At the r2SCAN level, the recoil ejection of F from the surface of F/Si(111) with one F atop every surface Si atom (1.15 nm² slab at 0 K, outermost F launched along the outward normal, 1 bond to substrate Si) (remark: Bader's method divides the host's own bonds unreliably) shows an average Bader charge on the bonded Si neighbours prior to recoil of 0.78 e.